Crystal	Symmetry	Case	Method	Volume [Å³ per atom]
ordered PdNiGe<sub>0.5</sub>Si<sub>1.5</sub>	Pm, #6	+1.5% uniaxial deformation along [001]	DFT-PBE	14.1
ordered W<sub>0.2</sub>Mo<sub>0.8</sub>C	Amm2, #38	(001) plane strained biaxially by +0.8%	MACE-MPA-0 (machine-learned potential)	10.4
ordered Hf<sub>0.25</sub>Zr<sub>0.5</sub>Ti<sub>0.25</sub>O<sub>2</sub>	Pm, #6	+1.2% uniaxial deformation along [100]	PET-MAD-S 1.6 (machine-learned potential)	19.8
HfZrIn	Ima2, #46	-	DFT (LDA)	21.2
PtBi<sub>4</sub>	P4/nbm, #125	-	MACE-MPA-0 (machine-learned potential)	29.0
GaAlO<sub>3</sub>	R-3, #148	+2.4% uniaxial deformation along [0001]	DFT-PBE	9.6
Zr<sub>2</sub>CuSe<sub>4</sub>	Fd-3m, #227	(110) plane strained biaxially by +0.5%	DFT-PBEsol	22.5
ThPt<sub>2</sub>Si<sub>2</sub>	I4/mmm, #139	(100) plane strained biaxially by -3.6%	DFT-r2SCAN	17.3